{"formula": "unimolecular decomposition TaCl5(AsH3)⁻ → Cl + TaCl4(AsH3)⁻ in vacuum", "xc": "ωB97M-V//ωB97X-D3(BJ)", "remark": "not checked against measurements", "dissociation energy at 0 K [eV]": 4.14}
{"formula": "reaction tmm* + O* → CH2C(CH)CH2* + OH* on Ru(10-11)", "case": "tmm: trimethylenemethane", "xc": "harmonic transition-state theory on RPBE//rev-vdW-DF2", "log10 of the forward rate constant in s⁻¹ (200 °C, per site at unit coverages)": -1.2, "log10 of the forward rate constant in s⁻¹ (300 °C, per site at unit coverages)": 1.3, "log10 of the forward rate constant in s⁻¹ (400 °C, per site at unit coverages)": 3.1, "log10 of the backward rate constant in s⁻¹ (300 °C, per site at unit coverages)": 5.6}
{"formula": "Si2Cl6 adsorbed on bare InP(110)", "case": "coverage 0.68 per nm², intact", "xc": "r²SCAN+rVV10", "remark": "at best metastable, as a reacted form is lower in r2SCAN+rVV10", "net Bader charge on the adsorbate [e]": -0.21, "vacuum level shift on adsorption [eV]": 0.26}
{"formula": "adsorbed TiCl4 on a bare α-Al2O3 (1-102) surface", "case": "non-dissociative adsorption, θ = 0.82 nm⁻²", "xc": "r²SCAN+rVV10", "shortest bond from adsorbate Cl to surface Al [Å]": 2.26, "shortest bond from adsorbate Ti to surface O [Å]": 1.93, "largest change in Ti-Cl bond length on adsorption [Å]": 0.333}
{"formula": "Au", "sg": "Fm-3m", "case": "Mo on Au's site", "xc": "RPBE + defect scattering theory", "remark": "the functionals differ widely", "residual resistivity in the dilute limit [μΩ cm per at.%]": 9.98}
{"formula": "isolated neutral W–Hg diatomic system", "case": "lowest-lying state found, measured from the free-atom dissociation limit", "xc": "scalar-relativistic ωB97M-V", "remark": "not checked against measurements; lacks spin-orbit coupling, which matters here", "interaction energy (2 Å apart) [eV]": 5.066, "interaction energy (2.2 Å apart) [eV]": 1.930, "interaction energy (2.4 Å apart) [eV]": 0.464, "interaction energy (2.6 Å apart) [eV]": -0.124, "interaction energy (2.8 Å apart) [eV]": -0.305}
{"formula": "amorphous phase of In-Ga-Zn-O with 2:1:3 cation stoichiometry", "case": "Ga atom (bonded to 4 O; 3.40 Å from the defect) at interstitial H (charge +1; as a hydroxyl; nearest metals Zn at 2.5 Å, Zn at 2.5 Å, In at 2.7 Å, Zn at 2.7 Å and In at 3.0 Å)", "xc": "HSE06 on r²SCAN geometries", "remark": "such values missed their lab check; a learned potential made the glass; the sign means little, as η is near 1", "quadrupole coupling C_Q of ⁷¹Ga [MHz]": 17.1}
{"formula": "reduced-density amorphous InGaZnO4 (ρ = 5.53 g cm⁻³)", "case": "In atom (bonded to 6 O at 2.06 to 2.42 Å), pristine, quenched model 7", "xc": "HSE06 on r²SCAN geometries", "remark": "such values missed their lab check, which had only other elements; a learned potential made the glass", "quadrupole coupling C_Q of ¹¹⁵In [MHz]": -240}
{"formula": "dissociative electron capture by gaseous NbFCl4 to give NbCl4 + F⁻", "xc": "B2GP-PLYP-D3(BJ)//ωB97X-D3(BJ)", "remark": "not checked against measurements", "thermochemical threshold energy at 0 K [eV]": 1.22}
{"formula": "nitrogen substituting for oxygen in amorphous indium gallium zinc oxide (In:Ga:Zn = 2:1:1)", "case": "oxygen site, original nearest neighbors: Ga 1.79 Å, Zn 1.93 Å, In 2.08 Å", "xc": "r2SCAN", "remark": "a learned potential made the glass; not checked against measurements, and a related check on crystals missed; a single hole may be bound too weakly; one site in one model", "effective correlation energy U [eV]": 0.65}
{"formula": "additional F atom in a-Ta2N", "case": "one cell, deepest site, neighbors: Ta (2.21 Å), Ta (2.32 Å), Ta (2.71 Å), Ta (2.78 Å), ZPE excluded", "xc": "PBEsol on rescaled r²SCAN geometries", "remark": "not checked against measurements; a most stable site has a host atom moved to another place, and a lower one may have been missed; a learned potential made the glass", "solution energy at the most stable site (per atom, from F2 gas) [eV]": -3.41}
{"formula": "hexagonal lanthanum(III) oxide", "case": "aluminum replacing lanthanum (Al_La), charge +1, spin 1/2, about Cs symmetry, nucleus: O with 1 Al at 1.80 Å and 3 La at 2.53 to 2.72 Å, 3.01 Å from the atom with the most spin, mean of 2 alike", "xc": "r²SCAN on HSE06 geometries", "remark": "in a test radical the isotropic part was over 25% off the all-electron value", "isotropic ¹⁷O hyperfine coupling a [MHz]": -6.88, "axial ¹⁷O hyperfine coupling b (A∥ = a + 2b) [MHz]": -8.40}
{"formula": "the reaction CH3NH* → CH3* + NH* on Si/Ti-terminated C54-TiSi2(131) (axes a < b < c)", "xc": "harmonic transition-state theory on rev-vdW-DF2", "remark": "this method missed its lab check on barriers", "log10 of the forward rate constant in s⁻¹ (200 °C)": 1.1, "log10 of the forward rate constant in s⁻¹ (300 °C)": 3.2, "log10 of the forward rate constant in s⁻¹ (400 °C)": 4.7, "log10 of the backward rate constant in s⁻¹ (300 °C, per site at unit coverages)": -5.4}
{"formula": "amorphous MoO3 with 4.1 OH per nm² (a model of molybdenum's native oxide)", "case": "reaction O-[C6H11]* + MoO2Cl2 → O-MoOCl2(O[C6H11])* at a full inhibitor layer of 3-hexyne (bound by hexyne + H* → C6H11*; 2.7 per nm²), 1.46 nm² cell, gas at 10 Pa", "xc": "transition-state theory on HSE06-D3(BJ)//r²SCAN+rVV10", "remark": "not checked against measurements; one patch of a glass that a learned potential made; with estimated vibrations", "log10 of the rate constant of the reaction from the adsorbed state in s⁻¹ (400 °C)": 3.7}
{"formula": "(010)-oriented monoclinic HfO2 between two (001)-oriented TiN electrodes with O added at an areal density of 3.7 nm⁻²", "case": "N atom (bonded to 1 N at 1.32 Å and 3 Ti at 1.93 to 2.00 Å; 2.5 Å from the defect's centre; 0.3 Å into the electrode from the electrode's outer plane) at interstitial O (2.3 Å into the electrode from the electrode's outer plane) in a stack", "xc": "r2SCAN", "remark": "one small model of the interface; includes a wider rearrangement of the stack; atoms move off their sites", "Bader charge of N (ground state) [e]": -0.87}
{"formula": "amorphous In-Ga-Zn oxide (In:Ga:Zn = 3:1:2)", "case": "In atom (bonded to 5 O; 3.54 Å from the defect) at an O vacancy (charge 0; the missing O was bonded to 1 In, 1 Ga and 2 Zn; nearest metals Ga at 1.8 Å, Zn at 1.9 Å, Zn at 2.4 Å, In at 2.5 Å and In at 3.4 Å)", "xc": "LAK on r²SCAN geometries", "remark": "such values missed their lab check, which had only other elements; a learned potential made the glass", "quadrupole coupling C_Q of ¹¹⁵In [MHz]": 202}
{"formula": "bixbyite indium sesquioxide", "sg": "Ia-3, No. 206", "case": "strontium replacing indium (Sr_In), In site with S6 symmetry, charge state -1, free-carrier scattering neglected, defect concentration 1 × 10²⁰ cm⁻³", "xc": "PBEsol (partly with r²SCAN force constants) + T-matrix and Boltzmann transport", "remark": "the same calculation in r2SCAN missed its lab check on dopants that give free carriers; the defect's scattering is probably a little low", "mean phonon-defect scattering rate (0.5 THz) [ns⁻¹]": 0.013, "mean phonon-defect scattering rate (1 THz) [ns⁻¹]": 0.19, "mean phonon-defect scattering rate (1.5 THz) [ns⁻¹]": 2.7, "mean phonon-defect scattering rate (2 THz) [ns⁻¹]": 52, "mean phonon-defect scattering rate (3 THz) [ns⁻¹]": 31, "mean phonon-defect scattering rate (4 THz) [ns⁻¹]": 18}
{"formula": "hafnium dioxide", "sg": "Pca21, No. 29", "case": "cobalt interstitial (Co_i)", "xc": "HSE06", "remark": "a lower state may be missing; this method missed its lab check on levels", "emission width at 300 K (electron capture at charge +2) [eV]": 0.64}
{"formula": "perovskite SrTiO3:Ca (4 Ca_Sr per 8 f.u.)", "case": "one quasi-random cell, (001) film at -2% biaxial strain, space group P42mc", "xc": "PBEsol", "remark": "not checked against measurements; for one orientation of the dopants", "lowest zone-center optical phonon (40-atom cell, no LO-TO splitting) [cm-1]": 41, "highest zone-center optical phonon (40-atom cell, no LO-TO splitting) [cm-1]": 829}
{"formula": "amorphous phase of In-Ga-Zn-O with 1:1:2 cation stoichiometry", "case": "Zn atom (bonded to 4 O; 3.81 Å from the defect) at an O vacancy holding one H (charge -1; as H on metal; the missing O was bonded to 3 In and 1 Zn; nearest metals Zn at 1.9 Å, In at 2.2 Å, In at 2.6 Å, In at 3.1 Å and Zn at 3.7 Å)", "xc": "HSE06 on r²SCAN geometries", "remark": "such values missed their lab check; a learned potential made the glass; metals trap two of the electrons, and in HSE06 such forms are almost never as stable as charge +1; includes a lasting rearrangement of the glass", "quadrupole coupling C_Q of ⁶⁷Zn [MHz]": -15.0}
{"formula": "second intermediate in the aqueous cleavage of the Si-O bond of Si(OSiH3)2F-OSiH3 (a cluster model of SiO2) by water (helped by H3PO4)", "case": "3 further explicit waters, etchant at 1 mol/L, associative path; at this point: adduct", "xc": "ωB97M-V/SMD//B3LYP-D4", "Si-O Wiberg bond order (bond to the leaving group)": 0.67, "intrinsic atomic orbital charge on the central Si [e]": 1.90, "intrinsic atomic orbital charge on the leaving O [e]": -1.01}
{"formula": "(111)-oriented CoSi2 with a bare surface ending in the atomic planes Si, Co, Si", "case": "C atom (bonded to 3 H and C) of intact adsorbed Pt(MeCp)Me3, adsorbed at an areal density of 0.91/nm²", "xc": "r²SCAN+rVV10", "shortest bond length C-H [Å]": 1.09, "longest bond length C-H [Å]": 1.10, "bond length C-C [Å]": 1.49, "height above the adsorbate-free surface's top heavy atom [Å]": 3.5}
{"formula": "gaseous TaF5(NH3)", "xc": "PBE0-D3(BJ)", "dipole moment [D]": 4.94, "HOMO energy [eV]": -10.93, "computed HOMO-LUMO gap [eV]": 9.35, "zero-point energy [kJ/mol]": 131.7, "standard entropy at 298 K [J/(mol K)]": 402, "harmonic wavenumber of the strongest infrared band [cm-1]": 677}
{"formula": "amorphous phase of In-Ga-Zn-O with 4:2:3 cation stoichiometry", "case": "O atom (of a hydroxyl; neighbours Zn at 2.09 Å (which has 5 O), In at 2.18 Å (6 O), In at 2.34 Å (6 O); H at 0.994 Å; 0.99 Å from the defect) at interstitial H (charge +1; as a hydroxyl; nearest metals Zn at 2.3 Å, In at 2.6 Å, In at 2.6 Å, Zn at 2.6 Å and In at 3.0 Å)", "xc": "HSE06 on r²SCAN geometries", "remark": "such values missed their lab check; a learned potential made the glass; the structure isn't a minimum in HSE06; includes a lasting rearrangement of the glass", "quadrupole coupling C_Q of ¹⁷O [MHz]": -4.64, "field-gradient asymmetry η": 0.33}
{"formula": "the gas-phase reaction HF + Si(OCH3)(OSiH3)3 → Si(OH)(OSiH3)3 + CH3F", "case": "second reactant: a molecular model of a methoxy group; surface modeled: silica", "xc": "transition-state theory with Eckart tunneling on PBE0-D3(BJ)//ωB97X-D3(BJ)", "remark": "not checked against measurements", "log10 of the rate constant in cm³ molecule⁻¹ s⁻¹ (100 °C, high-pressure limit)": -49.5, "log10 of the rate constant in cm³ molecule⁻¹ s⁻¹ (200 °C, high-pressure limit)": -41.9, "log10 of the rate constant in cm³ molecule⁻¹ s⁻¹ (300 °C, high-pressure limit)": -36.9, "log10 of the rate constant in cm³ molecule⁻¹ s⁻¹ (400 °C, high-pressure limit)": -33.4}
{"formula": "SiH3(NiPr2) adsorbed on bare Si0.5Ge0.5(100), with buckled dimers (p(2×2))", "case": "coverage 0.82 per nm², intact", "xc": "ωB97M-V//r²SCAN+rVV10", "remark": "the same calculation in r2SCAN+rVV10 missed its lab check; one random arrangement of the alloy", "adsorption energy (negative if bound) [eV]": -1.24}
{"formula": "molybdenum", "sg": "Im-3m, No. 229", "case": "freestanding 0.95 nm (100) film, [001] transport, 6 ML slab, 300 K", "xc": "RPBE on rescaled r²SCAN geometries", "remark": "not checked against measurements", "ballistic conductance per width [G₀/nm]": 11.6, "ballistic conductance per cross-sectional area [×10¹⁵ S/m²]": 0.941, "ratio to the bulk's ballistic conductance per area": 0.755, "ratio to the bulk's conductivity (at the same constant relaxation time)": 0.415}
{"formula": "amorphous phase of In-Ga-Zn-O with 2:1:2 cation stoichiometry", "case": "In atom (bonded to 5 O at 2.07 to 2.23 Å), pristine, quenched model 2", "xc": "LAK on r²SCAN geometries", "remark": "such values missed their lab check, which had only other elements; a learned potential made the glass", "quadrupole coupling C_Q of ¹¹⁵In [MHz]": 260}
{"formula": "isolated neutral Na–Tc diatomic system", "case": "lowest state found, E_int/V_nn, with V_nn the nuclear repulsion energy", "xc": "scalar-relativistic r²SCAN", "remark": "not checked against measurements; r2SCAN's free Tc atom has a configuration that isn't the lowest in CCSD(T)", "screening function (2.4 Å apart)": -0.000162}
{"formula": "β-Si3N4(10-10) with 4.5 NH2 and 4.5 NH per nm²", "case": "band of the antisymmetric N-H stretch of hydrogen-bonded NH2 bonded to Si (6 modes per cell), 1.3 nm² cell", "xc": "PBEsol", "remark": "such values missed their lab check in r2SCAN+rVV10", "harmonic wavenumber (intensity-weighted mean) [cm-1]": 3438}
{"formula": "180° ferroelectric domain wall lying in the (21-30) plane of wurtzite ZnS", "case": "IDB* structure, kink-kink separation 2.5 cells, kink-mediated wall motion using the existing kinks, ε_biax = -4% (⊥ polar axis)", "xc": "PBEsol", "remark": "not checked against measurements", "wall energy [mJ/m²]": 238.7, "barrier for the whole wall to move one step [mJ/m²]": 125.1, "change in polarization across the wall [μC/cm²]": 144.9}
{"formula": "a free-standing (101) film of 6 cation layers cut from rutile (P42/mnm) TiO2", "case": "2×1 cell, with 3 H2O taken up on each face per 50 Å² cell", "xc": "LDA on r²SCAN+rVV10 geometries", "remark": "the same calculation in r2SCAN+rVV10 missed its lab check", "surface energy (mean of both faces, relative to the crystal and free H2O at 0 K) [J/m²]": -0.29, "energy change from the bare film (per H2O taken up, negative if favorable) [eV]": -1.725}